Calculated properties

## ordered Mg0.5Zn0.5Se0.5S0.5 (P3m1, no. 156), holes in the valence band
r2SCAN with spin–orbit coupling results
thermoelectric power at 600 K and a carrier density of 1e+18 cm⁻³: 596 μV/K
thermoelectric power at 600 K and a carrier density of 1e+19 cm⁻³: 400 μV/K
thermoelectric power at 600 K and a carrier density of 1e+20 cm⁻³: 217 μV/K
thermoelectric power at 600 K and a carrier density of 1e+21 cm⁻³: 92 μV/K

## ordered Mg0.25Cd0.75S (P-43m, no. 215), holes in the valence band
r2SCAN with spin–orbit coupling results
thermoelectric power at 600 K and a carrier density of 1e+18 cm⁻³: 728 μV/K
thermoelectric power at 600 K and a carrier density of 1e+19 cm⁻³: 529 μV/K
thermoelectric power at 600 K and a carrier density of 1e+20 cm⁻³: 333 μV/K
thermoelectric power at 600 K and a carrier density of 1e+21 cm⁻³: 151 μV/K

## PbZrF6 (Cmme, no. 67), holes in the valence band
r2SCAN with spin–orbit coupling results
thermoelectric power at 600 K and a carrier density of 1e+18 cm⁻³: 684 μV/K
thermoelectric power at 600 K and a carrier density of 1e+19 cm⁻³: 486 μV/K
thermoelectric power at 600 K and a carrier density of 1e+20 cm⁻³: 294 μV/K
thermoelectric power at 600 K and a carrier density of 1e+21 cm⁻³: 125 μV/K

## Mg3Te2Se (Cc), electrons
HSE06 with spin–orbit coupling results
thermoelectric power at 600 K and a carrier density of 1e+18 cm⁻³: -378 μV/K
thermoelectric power at 600 K and a carrier density of 1e+19 cm⁻³: -195 μV/K
thermoelectric power at 600 K and a carrier density of 1e+20 cm⁻³: -102 μV/K

## CuPO3 (R-3, no. 148), holes in the valence band
HSE06 with spin–orbit coupling results
remark: The holes are so heavy that they may hop rather than move in bands, which the calculation assumes
thermoelectric power at 600 K and a carrier density of 1e+18 cm⁻³: 849 μV/K
thermoelectric power at 600 K and a carrier density of 1e+19 cm⁻³: 651 μV/K
thermoelectric power at 600 K and a carrier density of 1e+20 cm⁻³: 452 μV/K
thermoelectric power at 600 K and a carrier density of 1e+21 cm⁻³: 249 μV/K

## Pb3O4 (Pbam, no. 55), holes in the valence band
HSE06 with spin–orbit coupling results
thermoelectric power at 600 K and a carrier density of 1e+18 cm⁻³: 504 μV/K
thermoelectric power at 600 K and a carrier density of 1e+19 cm⁻³: 308 μV/K
thermoelectric power at 600 K and a carrier density of 1e+20 cm⁻³: 134 μV/K
thermoelectric power at 600 K and a carrier density of 1e+21 cm⁻³: 59 μV/K

## Al2SiO4F2 (Pnma), electrons
HSE06 with spin–orbit coupling results
thermoelectric power at 600 K and a carrier density of 1e+18 cm⁻³: -480 μV/K
thermoelectric power at 600 K and a carrier density of 1e+19 cm⁻³: -285 μV/K
thermoelectric power at 600 K and a carrier density of 1e+20 cm⁻³: -114 μV/K

## BaTaS3 (P63/mmc), holes
r2SCAN with spin–orbit coupling results
remark: The undoped crystal's own electrons and holes change the coefficient by 10 μV/K or more up to 10²¹ per cm³ at 300 K, up to 10²¹ at 600 K and up to 10²¹ at 900 K, and the second set's often at heavier doping and lower temperature too. Those values, of which some even have their sign reversed, hang on the overlap, and on giving electrons and holes the same relaxation time. r2SCAN can close a real gap
thermoelectric power at 600 K and a carrier density of 1e+18 cm⁻³: 3 μV/K
thermoelectric power at 600 K and a carrier density of 1e+19 cm⁻³: 3 μV/K
thermoelectric power at 600 K and a carrier density of 1e+20 cm⁻³: 2 μV/K
thermoelectric power at 600 K and a carrier density of 1e+21 cm⁻³: -5 μV/K

## β-Ga2O3 (C2/m, no. 12), holes in the valence band
HSE06 with spin–orbit coupling results
thermoelectric power at 600 K and a carrier density of 1e+18 cm⁻³: 813 μV/K
thermoelectric power at 600 K and a carrier density of 1e+19 cm⁻³: 615 μV/K
thermoelectric power at 600 K and a carrier density of 1e+20 cm⁻³: 416 μV/K
thermoelectric power at 600 K and a carrier density of 1e+21 cm⁻³: 219 μV/K

## BaSr2ZrO5 (Immm, no. 71), negative charge carriers (e⁻)
r2SCAN with spin–orbit coupling results
thermoelectric power at 600 K and a carrier density of 1e+18 cm⁻³: -631 μV/K
thermoelectric power at 600 K and a carrier density of 1e+19 cm⁻³: -433 μV/K
thermoelectric power at 600 K and a carrier density of 1e+20 cm⁻³: -242 μV/K
thermoelectric power at 600 K and a carrier density of 1e+21 cm⁻³: -88 μV/K

## SrLaAgTe2S (Cmcm, no. 63), holes in the valence band
r2SCAN with spin–orbit coupling results
thermoelectric power at 600 K and a carrier density of 1e+18 cm⁻³: 569 μV/K
thermoelectric power at 600 K and a carrier density of 1e+19 cm⁻³: 374 μV/K
thermoelectric power at 600 K and a carrier density of 1e+20 cm⁻³: 199 μV/K
thermoelectric power at 600 K and a carrier density of 1e+21 cm⁻³: 74 μV/K

## HfTi2Ni2Pd2As4 (Pm), electrons
r2SCAN with spin–orbit coupling results
remark: The undoped crystal's own electrons and holes change the coefficient by 10 μV/K or more up to 10²¹ per cm³ at 300 K, up to 10²¹ at 600 K and up to 10²¹ at 900 K, and the second set's often at heavier doping and lower temperature too. Those values, of which some even have their sign reversed, hang on the overlap, and on giving electrons and holes the same relaxation time. r2SCAN can close a real gap. HSE06 gives these bands no gap
thermoelectric power at 600 K and a carrier density of 1e+18 cm⁻³: 4 μV/K
thermoelectric power at 600 K and a carrier density of 1e+19 cm⁻³: 3 μV/K
thermoelectric power at 600 K and a carrier density of 1e+20 cm⁻³: -6 μV/K
thermoelectric power at 600 K and a carrier density of 1e+21 cm⁻³: -61 μV/K

## half-Heusler ZrNiGe, negative charge carriers (e⁻)
r2SCAN with spin–orbit coupling results
remark: The undoped crystal's own electrons and holes change the coefficient by 10 μV/K or more up to 10¹⁸ per cm³ at 600 K and up to 10¹⁹ at 900 K, and the second set's often at heavier doping and lower temperature too. Those values hang on the gap, and on giving electrons and holes the same relaxation time. HSE06 gives these bands a gap of 0.82 eV
thermoelectric power at 600 K and a carrier density of 1e+18 cm⁻³: -657 μV/K
thermoelectric power at 600 K and a carrier density of 1e+19 cm⁻³: -474 μV/K
thermoelectric power at 600 K and a carrier density of 1e+20 cm⁻³: -279 μV/K
thermoelectric power at 600 K and a carrier density of 1e+21 cm⁻³: -107 μV/K

## ZnInAlF6 (Imma), electrons
HSE06 with spin–orbit coupling results
thermoelectric power at 600 K and a carrier density of 1e+18 cm⁻³: -703 μV/K
thermoelectric power at 600 K and a carrier density of 1e+19 cm⁻³: -505 μV/K
thermoelectric power at 600 K and a carrier density of 1e+20 cm⁻³: -310 μV/K
thermoelectric power at 600 K and a carrier density of 1e+21 cm⁻³: -133 μV/K

## Al2O3 (C2/m, no. 12), holes in the valence band
HSE06 with spin–orbit coupling results
thermoelectric power at 600 K and a carrier density of 1e+18 cm⁻³: 725 μV/K
thermoelectric power at 600 K and a carrier density of 1e+19 cm⁻³: 526 μV/K
thermoelectric power at 600 K and a carrier density of 1e+20 cm⁻³: 329 μV/K
thermoelectric power at 600 K and a carrier density of 1e+21 cm⁻³: 140 μV/K

## Mg3WO6 (P21/c, no. 14), holes in the valence band
r2SCAN with spin–orbit coupling results
thermoelectric power at 600 K and a carrier density of 1e+18 cm⁻³: 812 μV/K
thermoelectric power at 600 K and a carrier density of 1e+19 cm⁻³: 614 μV/K
thermoelectric power at 600 K and a carrier density of 1e+20 cm⁻³: 416 μV/K
thermoelectric power at 600 K and a carrier density of 1e+21 cm⁻³: 223 μV/K

## Ba2TbSbO6 (Fm-3m, no. 225), negative charge carriers (e⁻)
r2SCAN with spin–orbit coupling results
thermoelectric power at 600 K and a carrier density of 1e+18 cm⁻³: -486 μV/K
thermoelectric power at 600 K and a carrier density of 1e+19 cm⁻³: -293 μV/K
thermoelectric power at 600 K and a carrier density of 1e+20 cm⁻³: -148 μV/K
thermoelectric power at 600 K and a carrier density of 1e+21 cm⁻³: -73 μV/K

## La2MgTiO6 (P21/c, no. 14), negative charge carriers (e⁻)
r2SCAN with spin–orbit coupling results
thermoelectric power at 600 K and a carrier density of 1e+18 cm⁻³: -772 μV/K
thermoelectric power at 600 K and a carrier density of 1e+19 cm⁻³: -574 μV/K
thermoelectric power at 600 K and a carrier density of 1e+20 cm⁻³: -378 μV/K
thermoelectric power at 600 K and a carrier density of 1e+21 cm⁻³: -194 μV/K

## orthorhombic Ca2Ge, negative charge carriers (e⁻)
r2SCAN with spin–orbit coupling results
remark: The undoped crystal's own electrons and holes change the coefficient by 10 μV/K or more up to 10¹⁸ per cm³ at 600 K and up to 10¹⁹ at 900 K, and the second set's often at heavier doping and lower temperature too. Those values hang on the gap, and on giving electrons and holes the same relaxation time. r2SCAN usually makes a gap too narrow. HSE06 gives these bands a gap of 0.74 eV
thermoelectric power at 600 K and a carrier density of 1e+18 cm⁻³: -487 μV/K
thermoelectric power at 600 K and a carrier density of 1e+19 cm⁻³: -306 μV/K
thermoelectric power at 600 K and a carrier density of 1e+20 cm⁻³: -161 μV/K
thermoelectric power at 600 K and a carrier density of 1e+21 cm⁻³: -80 μV/K

## In2(CN2)3 (R-3c, no. 167), holes in the valence band
HSE06 with spin–orbit coupling results
thermoelectric power at 600 K and a carrier density of 1e+18 cm⁻³: 778 μV/K
thermoelectric power at 600 K and a carrier density of 1e+19 cm⁻³: 580 μV/K
thermoelectric power at 600 K and a carrier density of 1e+20 cm⁻³: 381 μV/K
thermoelectric power at 600 K and a carrier density of 1e+21 cm⁻³: 184 μV/K

## B-Ta2O5, holes in the valence band
r2SCAN with spin–orbit coupling results
thermoelectric power at 600 K and a carrier density of 1e+18 cm⁻³: 769 μV/K
thermoelectric power at 600 K and a carrier density of 1e+19 cm⁻³: 571 μV/K
thermoelectric power at 600 K and a carrier density of 1e+20 cm⁻³: 373 μV/K
thermoelectric power at 600 K and a carrier density of 1e+21 cm⁻³: 181 μV/K

## ordered PbZr0.5Ti0.5O3 (Cm, no. 8), holes in the valence band
HSE06 with spin–orbit coupling results
thermoelectric power at 600 K and a carrier density of 1e+18 cm⁻³: 544 μV/K
thermoelectric power at 600 K and a carrier density of 1e+19 cm⁻³: 348 μV/K
thermoelectric power at 600 K and a carrier density of 1e+20 cm⁻³: 176 μV/K
thermoelectric power at 600 K and a carrier density of 1e+21 cm⁻³: 98 μV/K

## Al2Si2O7 (C2/c, no. 15), negative charge carriers (e⁻)
r2SCAN with spin–orbit coupling results
thermoelectric power at 600 K and a carrier density of 1e+18 cm⁻³: -478 μV/K
thermoelectric power at 600 K and a carrier density of 1e+19 cm⁻³: -282 μV/K
thermoelectric power at 600 K and a carrier density of 1e+20 cm⁻³: -112 μV/K

## Zn3(AsO4)2·4H2O (P-1), electrons
HSE06 with spin–orbit coupling results
thermoelectric power at 600 K and a carrier density of 1e+18 cm⁻³: -475 μV/K
thermoelectric power at 600 K and a carrier density of 1e+19 cm⁻³: -280 μV/K
thermoelectric power at 600 K and a carrier density of 1e+20 cm⁻³: -111 μV/K